At the rev-vdW-DF2 on r²SCAN+rVV10 geometries level, the reaction Ge-S + H2 → Ge-H + H-S of one molecule with one Ge-S bond in GeS₂ glass (at one 2.33 Å bond picked for a low transition state, with the attacked Ge bonded to 4 S, and the leaving S to 3 Ge at angles of 76° and 81° to the bond) (remark: the same calculation in r2SCAN+rVV10 missed its lab check on reaction energies; a learned potential made the glass) shows a reaction energy (from the free gas and the empty glass, negative if favourable) of -0.20 eV.
At the r²SCAN level, the Hf–Y complex (HfAl–YAl) in sapphire (Al₂O₃) (charge -1, atom: O with 2 Al at 1.80 to 2.02 Å, 1 Hf at 2.05 Å and 1 Y at 2.09 Å, 2.0 Å from the defect) shows a Bader charge of O (ground state) of -1.51 e and a change in the Bader charge of O (from the perfect crystal) of 0.16 e.
According to HSE06 ΔSCF on r²SCAN geometries, an In atom (with a share of the trapped electrons; neighbours O at 2.09, 2.14, 2.16 and 2.33 Å; nearest metal In at 2.95 Å; 2.38 Å from the defect) at an O vacancy holding one H (charge -1; as H on metal; the missing O was bonded to 3 In; nearest metals In at 1.8 Å, In at 2.1 Å, In at 2.4 Å, In at 3.4 Å and In at 3.6 Å) in amorphous In-Zn oxide (In:Zn = 5:1) (remark: not checked against measurements; a learned potential made the glass; it may ionize in a larger cell; metals trap two of the electrons, and in HSE06 such forms are almost never as stable as charge +1; without the cell's charged background, about 0.2 eV higher per unit of positive charge) has a core-level In 3d binding-energy shift (relative to its element's mean in the defect-free film) of -0.06 eV.
At the HISS level, interstitial hydrogen in amorphous indium hafnium oxide (In:Hf = 5:1) (155-atom sample no. 4, Fermi level at the conduction band minimum, against ½H2) (remark: a learned potential made the glass; not checked against measurements) shows a formation energy at the most stable site (charge +1) of -0.96 eV and a formation energy at the most stable site (charge -1, counting only the hydride at -1) of 0.27 eV.
At the harmonic transition-state theory on optB88-vdW//rev-vdW-DF2 level, the reaction Hf(N(CH3)2)3(NH2)(Cp)* → Hf(HN(CH3)2)(N(CH3)2)2Cp(NH)* on Hf/N-terminated HfN(100) (remark: the same calculation in rev-vdW-DF2 missed its lab check on barriers; a much lower path may exist) shows a log10 of the forward rate constant in s⁻¹ (200 °C) of -5.5, a log10 of the forward rate constant in s⁻¹ (300 °C) of -2.1, a log10 of the forward rate constant in s⁻¹ (400 °C) of 0.3 and a log10 of the backward rate constant in s⁻¹ (300 °C) of -2.8.
At the LDA level, a perovskite cell of 8 BaTiO₃ units with co-substitution of 1 Ti by Y and 1 O by F (lowest arrangement found, stress-free, space group P1, pseudocubic axes a ≤ b ≤ c) (remark: not checked against measurements; the cell is polar, so this may be a frozen ferroelectric's response; includes local shifts around the defects) shows an ionic polarization from formal charges of 19.6 μC/cm².
According to HSE06 on r²SCAN geometries, an In atom (bonded to 6 O at 2.10 to 2.34 Å) in amorphous ternary oxide containing indium and zinc in a mole ratio of 1 to 2 (defect-free, quenched sample 5) (remark: such values missed their lab check, which had only other elements; a learned potential made the glass) has a quadrupole coupling C_Q of ¹¹⁵In of 197 MHz.
At the transition-state theory on r²SCAN+rVV10 with RPBE's prefactor level, a single titanium adatom on cobalt (0001) subjected to 1.5% in-plane biaxial compression (remark: not checked against measurements) shows a rate per path of hopping in the easiest direction (25 °C) of 5.9e+10 s⁻¹ and a rate per path of hopping in the easiest direction (100 °C) of 1.3e+11 s⁻¹.
At the r²SCAN-D4//ωB97X-D3(BJ) level, the gas-phase ion-pair formation e⁻ + Pt(OH)(Me-amd) → Pt(Me-amd)⁺ + OH⁻ + e⁻ (Me-amd: N,N'-dimethylacetamidinato) (remark: not checked against measurements) shows a thermochemical threshold energy at 0 K of 8.85 eV.
According to r²SCAN+rVV10, the reaction AlCl3 → AlCl2* + Cl* (dissociative adsorption) on bare TiN(100) (1.16 nm² cell) has a Al-Cl distance at the transition state (a bond that the reaction breaks) of 3.94 Å and a lower bound on the transition state's imaginary frequency of 66 cm-1.
According to r²SCAN on r²SCAN+rVV10 geometries, one HF molecule in Si₄₀O₇₀ model of amorphous SiOₓ with x = 1.75 (remark: not checked against measurements; the glass is a bond-switching model; in some cells one of the path's saddles is unconfirmed, so the barrier may be too low) has a barrier to permeation (highest point of the easiest path through the glass, relative to the free gas, median over 5 cells) of 0.22 eV and a barrier to diffusion (highest point of the easiest path through the glass, relative to the lowest site, median over 5 cells) of 0.57 eV.
According to HSE06 on r²SCAN geometries, an In atom (bonded to 5 O; 3.20 Å from the defect) at interstitial H (charge -1; as a hydroxyl; nearest metals Zn at 2.3 Å, Zn at 2.4 Å, Zn at 2.5 Å, In at 2.5 Å and Zn at 2.8 Å) in amorphous InGaZnO_x (In/Ga/Zn molar ratio 5/1/6) (remark: such values missed their lab check, which had only other elements; a learned potential made the glass; it may ionize in a larger cell; metals trap two of the electrons, and in HSE06 such forms are almost never as stable as charge +1) has a quadrupole coupling C_Q of ¹¹⁵In of 216 MHz.